DFT results

* Ga3 Ge2 Pt1 Sc1 Y2 (space group Amm2): r²SCAN bare intraband plasma frequency ħω_p 3.35 eV, smallest principal value of unscreened ħω_p 3.11 eV, first (lowest) plasmon energy 15.11 eV, opaque-surface solar absorptance α_sol 47 %, visible light transmittance of a 10 nm film 21 %, width of the photon-energy range with hyperbolic dispersion 0.00 eV
* Au1 Nb2 Ta3 (space group P4/mmm): r²SCAN bare intraband plasma frequency ħω_p 5.26 eV, smallest principal value of unscreened ħω_p 3.89 eV, first (lowest) plasmon energy 20.17 eV, plasmonic quality factor −ε_1/ε_2 at 633 nm 0.42, opaque-surface solar absorptance α_sol 35 %, visible light transmittance of a 10 nm film 27 %
* Al1 Au2 Mg3 Y3 (space group P-62m): r²SCAN bare intraband plasma frequency ħω_p 3.80 eV, smallest principal value of unscreened ħω_p 2.94 eV, first (lowest) plasmon energy 11.99 eV, plasmonic quality factor −ε_1/ε_2 at 633 nm 0.46, opaque-surface solar absorptance α_sol 36 %, visible light transmittance of a 10 nm film 27 %
* Au2 La1 Sr1 (space group Amm2): r²SCAN bare intraband plasma frequency ħω_p 4.03 eV, smallest principal value of unscreened ħω_p 2.94 eV, first (lowest) plasmon energy 9.11 eV, plasmonic quality factor −ε_1/ε_2 at 633 nm 0.74, opaque-surface solar absorptance α_sol 38 %, visible light transmittance of a 10 nm film 49 %
* Cu2 Pt8 Sb1 (space group C2/m): r²SCAN bare intraband plasma frequency ħω_p 3.21 eV, smallest principal value of unscreened ħω_p 3.05 eV, first (lowest) plasmon energy 23.57 eV, plasmonic quality factor −ε_1/ε_2 at 633 nm 0.41, opaque-surface solar absorptance α_sol 33 %, visible light transmittance of a 10 nm film 19 %
* Al4 Au3 Ir1 Y2 (space group P-4m2): r²SCAN bare intraband plasma frequency ħω_p 4.40 eV, smallest principal value of unscreened ħω_p 3.16 eV, first (lowest) plasmon energy 15.00 eV, plasmonic quality factor −ε_1/ε_2 at 633 nm 0.42, opaque-surface solar absorptance α_sol 39 %, visible light transmittance of a 10 nm film 36 %
* Ag3 Ba4 Pd1 (space group Pmm2): r²SCAN bare intraband plasma frequency ħω_p 3.22 eV, smallest principal value of unscreened ħω_p 2.28 eV, first (lowest) plasmon energy 7.68 eV, plasmonic quality factor −ε_1/ε_2 at 633 nm 0.22, opaque-surface solar absorptance α_sol 48 %, visible light transmittance of a 10 nm film 44 %
* Ni5 Sn7 (space group I4mm): r²SCAN bare intraband plasma frequency ħω_p 3.81 eV, smallest principal value of unscreened ħω_p 3.56 eV, first (lowest) plasmon energy 15.02 eV, plasmonic quality factor −ε_1/ε_2 at 633 nm 0.04, opaque-surface solar absorptance α_sol 40 %, visible light transmittance of a 10 nm film 23 %